Within PBEsol on HSE06 geometries, a complex of a substitutional Al impurity at the Ga site and antisite Zn on the Ga sublattice (AlGa–ZnGa) in InGaZnO<sub>4</sub> (P2/m, monoclinic) (Ga and Zn ordered in rows, charge 0, spin 1/2, about Cs symmetry, nucleus: Ga with 5 O at 1.88 to 2.19 Å, 4.06 Å from the atom with the most spin, mean of 2 alike) (remark: the isotropic part lacks core polarization) is found to have a Fermi contact term for ⁶⁹Ga of -5.33 MHz and a dipolar hyperfine coupling T(⁶⁹Ga) (A∥ = A<sub>iso</sub> + 2T) of 0.19 MHz.
Within DD-PBE0 on HSE06 geometries, the N self-interstitial (N<sub>i</sub>) in wurtzite GaN (P6<sub>3</sub>mc, hexagonal) (charge +2, spin 1/2, about C1 symmetry, nucleus: Ga with 4 N at 1.87 to 2.12 Å, 2.12 Å from the atom with the most spin) (remark: the isotropic part lacks core polarization) is found to have a Fermi contact term for ⁶⁹Ga of -6.26 MHz and a dipolar hyperfine coupling T(⁶⁹Ga) (A∥ = A<sub>iso</sub> + 2T) of 2.17 MHz.